Computed values

compound  symmetry  case  method  remark  result  observed
Co2ZrSi2  I4/mmm, No. 139  -  r2SCAN  -  DOS near E_F (about ±0.2 eV) 0.425 states/eV per atom  -
NbMoC2  Pmm2, No. 25  (001) plane strained biaxially by -0.5%  LDA  -  DOS near E_F (about ±0.2 eV) 0.613 states/eV per atom; mean carrier speed at the Fermi energy 3.683 10⁵ m/s; E(ε) − E(0) 1.161 meV per atom; avg. in-plane stress (+ = tension) -3.518 GPa  -
Hg5S3Te2  I4/mmm, No. 139  -  r2SCAN  -  DOS near E_F (about ±0.2 eV) 0.373 states/eV per atom  -
Li2IrIn  F-43m, No. 216  -  rev-vdW-DF2  -  DOS near E_F (about ±0.2 eV) 0.322 states/eV per atom; mean carrier speed at the Fermi energy 7.721 10⁵ m/s  -
NbPCl  P-6m2, No. 187  -  rev-vdW-DF2  -  DOS near E_F (about ±0.2 eV) 0.480 states/eV per atom  -
ZrW4C5  P-6m2, No. 187  -  LDA  -  DOS near E_F (about ±0.2 eV) 0.350 states/eV per atom  -
TaWAs2  Pmm2  -3.6% biaxial strain in the (100) plane  LDA+SOC  -  DOS near E_F (about ±0.2 eV) 0.396 states/eV per atom; mean carrier speed at the Fermi energy 4.051 10⁵ m/s  -
MoCr3  Cmmm, No. 65  uniaxially strained by +1% along [010]  PBE  -  DOS near E_F (about ±0.2 eV) 0.774 states/eV per atom; mean carrier speed at the Fermi energy 4.735 10⁵ m/s  -
gamma-TiCu  P4/nmm  -  MS2  -  DOS near E_F (about ±0.2 eV) 0.603 states/eV per atom; mean carrier speed at the Fermi energy 3.792 10⁵ m/s  -
TiTaSe2Te2  Pm, No. 6  -  r2SCAN  -  DOS near E_F (about ±0.2 eV) 0.504 states/eV per atom  -
Li2MnCoAs2  P-4m2, No. 115  -  PBEsol  doubtful  DOS near E_F (about ±0.2 eV) 0.628 states/eV per atom; spin polarization around the Fermi energy -7.80 %; largest on-site spin moment 2.455 μ_B  -
nickeline (NiAs)  P63/mmc  at 5 GPa  PBEsol  -  DOS near E_F (about ±0.2 eV) 0.518 states/eV per atom; mean carrier speed at the Fermi energy 5.993 10⁵ m/s; T_m 1249 K  NiAs (P63/mmc) at ambient pressure: melting point = 968 °C